First-principles data

- ZnNiGeO4 (Imma): r2SCAN+U density 6.04 g/cm³, energy above competing phases 17 meV/atom